Calculated properties

We ran hybrid DFT (HSE06) on Pt₃GeO₈ [#12] and found that its theoretical Eg is 1.66 eV.
When CdIn [#194] is calculated with r2SCAN+rVV10, the theoretical Eg is 0.00 eV.
We ran G0W0 with spin-orbit coupling on BiMgZnAlTe2 [P3m1] and found that its theoretical Eg is 0.87 eV.
We ran HSE06+D3 on Na₃VOS₃ [#160] and found that its theoretical Eg is 2.25 eV.
We ran r2SCAN+D4 on SiS [#36] and found that its theoretical Eg is 0.28 eV.
We ran DFT (r2SCAN) on rock-salt ScSe [#225] (no spin) and found that its theoretical Eg is 0.00 eV.
When LiGa2AsSe2 [I-4m2] is calculated with DD-RSH-CAM with spin-orbit coupling, the theoretical Eg is 2.15 eV.
When Sb2O5 [C2/c] (start: r²SCAN) is calculated with GW (G₀W₀@r2SCAN), the theoretical Eg is 2.67 eV. In experiments on Sb2O5 (phase not stated), the band gap is 3.0 eV (anodic passive film on the metal).
When hexagonal InGaO₃ [#194] is calculated with hybrid DFT (HSE06), the theoretical Eg is 3.31 eV. Measurements on InGaO3 (β-Ga2O3 type, C2/m) find a band gap of 3.3 eV (approximate).
When LiZrIrSn [F-43m] is calculated with r2SCANh, the theoretical Eg is 2.29 eV.
When FeHfTe [F-43m] is calculated with hybrid DFT (HSE06), the theoretical Eg is 1.83 eV.
When WAs6O12 [R-3] is calculated with DFT (r2SCAN), the theoretical Eg is 2.26 eV.
When Ge2TeSe [R-3m] is calculated with G0W0 with spin-orbit coupling, the theoretical Eg is 0.41 eV.
We ran hybrid DFT (HSE06) on Ba3N2 [R-3c] and found that its theoretical Eg is 0.89 eV.
We ran DFT (PBEsol) on PaSn4 [I4/m] and found that its theoretical Eg is 0.00 eV.
When K₄AgAu [#97] is calculated with DFT (PBEsol), the theoretical Eg is 0.00 eV.